DFT results

Q: What does r2SCAN meta-GGA give for the deformation-type intrinsic stacking fault (I2) on (0001) in hafnium in P6₃/mmc, hexagonal (in-plane biaxial strain of −2% (negative = compressive)) (remark: rough)?
A: The expansion normal to the fault plane is 0.09 Å.

Task: estimate the r2SCAN meta-GGA result for the intrinsic stacking fault on (111) in InP in F-43m (in a short supercell).
Answer: expansion normal to the fault plane 0.014 Å

Task: estimate the r2SCAN meta-GGA result for the four-layer ABAB-stacked (hexagonal) inclusion on (111) in copper in Fm3̄m, cubic (two-interface total) (remark: rough).
Answer: expansion normal to the fault plane 0.03 Å

Task: estimate the r2SCAN meta-GGA result for the (110) APB in silicon carbide in F4̄3m, cubic (after in-plane rigid-body translation from the ideal structure, free electron concentration 2×10²⁰ cm⁻³).
Answer: expansion normal to the fault plane 0.09 Å

Task: estimate the r2SCAN meta-GGA result for the intrinsic SF on (111) in indium(III) antimonide in F4̄3m, cubic (in-plane biaxial strain of −2% (negative = compressive)).
Answer: expansion normal to the fault plane 0.009 Å and fault-induced potential step ΔV (electron potential energy), crossing towards the cation face -0.010 eV

Q: What does r2SCAN meta-GGA give for the twin lamella with a thickness of 3d (d = interplanar spacing) on (111) in carbon in Fd3̄m, cubic (two-interface total)?
A: The expansion normal to the fault plane is 0.056 Å.